ZnInGaO4 (R3m), Si on In's site, ordered model, charge +1, no free-carrier scattering, 1e20 defects/cm³, 300 K, relaxation-time approximation by PBEsol (partly with r²SCAN force constants) + T-matrix and Boltzmann transport (remark: the same calculation in r2SCAN missed its lab check on dopants that give free carriers; the defect's scattering is probably a little low; the real, disordered material conducts heat much less well) → phonon mean free path (MFP) at which cumulative κ reaches 50% of the total 200 nm